Simulation summary

According to r²SCAN+rVV10, the etch step *MoO2 + *Cl → MoO2Cl(g) (the Mo is an adatom, and takes Cl from the terrace) on Mo(110) with 5.4×10¹⁴ Cl/cm² on its terrace (1.12 nm² supercell) has a Bader charge of the reacting Cl atom at the transition state of -0.63 e.

According to r²SCAN+rVV10, the etch step *CuCl + *Cl → CuCl2(g) (the Cu is an adatom, and takes Cl from the terrace) on Cu(111) with 1.1 Cl per nm² on its terrace (0.88 nm² cell) (remark: the saddle may be that of another motion) has a Bader charge of the reacting Cl atom at the transition state of -0.56 e.

At the r²SCAN+rVV10 level, the etch step *ReCl + *Cl → ReCl2(g) (the Re is an adatom, and takes Cl from the terrace) on Re(0001) with 1.0×10¹⁴ Cl/cm² on its terrace (1.05 nm² supercell) shows a Bader charge of the reacting Cl atom at the transition state of -0.54 e.

At the r²SCAN+rVV10 level, the etch step *RuCl3 + *Cl → RuCl4(g) (the Ru is an adatom, and takes Cl from the terrace) on Ru(0001) with 4.0×10¹⁴ Cl/cm² on its terrace (1.01 nm² supercell) (remark: the saddle may be that of another motion) shows a Bader charge of the reacting Cl atom at the transition state of -0.50 e.